Q: What does r2SCAN+rVV10 give for NF3(ads) on clean Ir(111) (associative (non-dissociative) adsorption at 0.98 nm⁻²) (remark: at best metastable, as a reacted form is lower in r2SCAN+rVV10)?
A: The shortest N_ads–Ir_surf bond distance is 2.03 Å and the largest F-N bond length change upon adsorption is 0.017 Å.

Task: estimate the rev-vdW-DF2 result for CH3NH2 adsorbed on Al/Ir-terminated IrAl(110).
Answer: smallest bond length between N of the adsorbate and Ir of the surface 2.21 Å, C-H bond length of the adsorbed species 1.10 Å, C-N bond length of the adsorbed species 1.48 Å and N-H bond length of the adsorbed species 1.03 Å